First-principles data

compound; functional; segregation energy relative to the bulk [eV]; electron barrier height shift [eV]; dopant-induced volume change [Å3]
substitutional Se on Si site 4 of plane 3, with 4 Si nearest neighbors, in sample 14 of an amorphous Ti0.50Si0.50 contact to Si; r2SCAN (VASP, relaxed, k points: 4); -1.70; -0.355; 4.86
Sb replacing Si in atomic layer 5 of the interface between amorphous Ti0.50(Si,Ge)0.50 and Si0.5Ge0.5 (site 1, coordinated to 1 Ge and 3 Si, wide sample 2); r2SCAN (VASP, relaxed); -0.583; -0.440; 8.45
In for Si in plane 3 (site 1, with 2 Ge and 2 Si as neighbours) at a contact of amorphous Ti0.62(Si,Ge)0.38 on Si0.5Ge0.5, sample 1; r2SCAN (VASP, relaxed); -0.231; 0.331; 8.12
sulfur incorporated in the film on the Si site surrounded by 5 Ti and 3 Si atoms (site 8) in wide sample 9 of silicon contacted with amorphous Ti0.50Si0.50; r2SCAN (VASP, relaxed); -2.14; 0.00982; 8.22